Computed values

crystal & space group & case & theory & remark & result \\
\hline
potassium biselenite & P$\bar{1}$, no. 2 & (001) facet, slab thickness = 11.7 Å & DFT-PBEsol & - & E$_{vac}$ − E$_{CBM}$ 1.05 eV \\
Ni$_3$Sr & R$\bar{3}$m, no. 166 & - & SevenNet-l3i5 (machine-learned potential) & - & volume 15.6 Å³/atom \\
MgCd3Ti4N8 & P1 & - & optB88-vdW & doubtful: it includes the strain energy of another functional's geometry & formation energy per atom -1.27 eV/atom \\
Pt$_3$RuY$_4$ & P4/mmm, no. 123 & neutral Ru antisite on the Y site (14-fold site), 32-site supercell & hybrid DFT (HSE06) & - & mean density of states in a window of roughly ±0.4 eV centred on E$_F$ 0.471 states/eV per atom \\
Sn$_5$PbSe$_6$ & C2/m, no. 12 & - & MACE-MPA-0 (machine-learned potential) & - & volume 28.1 Å³/atom \\
Mg2TiO4 & Pbam & Bi substituting for Ti, 1 in 4 & AM05 & doubtful & total magnetization of the cell 0.471 μB; maximum site-projected spin moment 0.085 μB \\
SrPt4Ge12 & Im-3 & Au substituting for Pt, 25% Au & LDA (VWN) & doubtful: the average over energy may be far from the value at the Fermi level itself, and can even change the other way & mean density of states in a window of roughly ±0.4 eV centred on E$_F$ 0.449 states/eV per atom \\
NbZrHf$_2$N$_4$ & P$\bar{6}$m2, no. 187 & Ti at the Zr position, 1/4 substitution & r2SCAN-L & - & mean density of states in a window of roughly ±0.4 eV centred on E$_F$ 0.362 states/eV per atom \\
CaMnF6 & C2/m & (100) surface, 7.8 Å film & DFT-PBEsol & doubtful: the result may have an error that comes from the set-up or the analysis & maximum site-projected spin moment 2.406 μB \\
Cd5S2Se3 & C2 & (100) surface, 4.7 Å film & r2SCAN+rVV10 & - & E$_{vac}$ − E$_{CBM}$ 4.50 eV \\
C15 NbCr2 & Fd-3m & Ga substituting for Cr, 1 in 16 & DFT (r2SCAN) & - & ΔE$_{sub}$ -1.06 eV \\
AlSCl & P3m1, no. 156 & isolated sheet, 1-layer & HSE06+D3 & - & calculated smallest direct gap 5.108 eV \\
Au$_8$Ca$_3$Si$_3$ & P$\bar{1}$, no. 2 & neutral Si vacancy defect (5-fold site), 28-site supercell & DFT (r2SCAN) & - & mean density of states in a window of roughly ±0.4 eV centred on E$_F$ 0.325 states/eV per atom \\
PdGeSe$_3$ & C2/m, no. 12 & - & hybrid DFT (HSE06) & - & photon energy at which the absorption coefficient reaches 10 μm⁻¹ 2.363 eV; reflectivity R(λ = 589 nm) 33.12 %; refractive index at 589 nm 3.704; imaginary refractive index (589 nm) 0.150; refractive index at 193 nm 2.199; imaginary refractive index (193 nm) 1.720 \\
Rb6In5GeAs6 & C2/m & close pair & SCAN+rVV10 & - & calculated largest gap near E$_F$ 0.250 eV; calculated energy gap between occupied and unoccupied states 0.250 eV \\
SnGe8C & Cm & - & WC & - & mean density of states in a window of roughly ±0.4 eV centred on E$_F$ 0.124 states/eV per atom \\